Simulation summary

Ga3InSb4 in P-43m by PET-MAD-S 1.6+D3(BJ) (machine-learned potential) => E_form -0.20 eV per atom
Cd2SSe in R3m, (11-20) surface, d_slab = 8.4 Å by DFT-PBE => CBM depth below vacuum 4.27 eV
W2SSe3 in P2/m, free-standing 2D crystal, 2 monolayers by PBE+D3(BJ) => calculated VBM–CBM gap 1.16 eV
TaZr2C2N in I4/mmm, (001) surface, d_slab = 13.7 Å by DFT-PBEsol => DOS within ~0.2 eV of EF 0.341 states/eV per atom
MnFeCo3Ni3 in P-4m2, Cu substituting for Co (next to 4 Co, 4 Fe and 4 Ni), 8.33% Cu by DFT-PBEsol => unit-cell parameter a 3.521 Å, lattice parameter c 6.875 Å, mean dopant–neighbour distance over the 12 closest atoms 2.474 Å, change in average atomic volume 0.483 %
cubic Ag2O in Pn-3m, (111) surface, d_slab = 10.9 Å by DFT (LDA) => E_vac − E_VBM 5.38 eV
Ga2InScO6 in P-3m1, (10-10) surface, d_slab = 5.7 Å by DFT-PBEsol => E_vac − E_VBM 6.72 eV
Cs2FCl in R-3m, point defect V_F^×, biaxial ε∥ = -1.2%, (0001) plane in the ordered lattice's basis, cell size 28 atoms, μi at pure-element values by DFT (LDA) (remark: doubtful: it includes the strain energy of another functional's geometry) => ΔEf 6.12 eV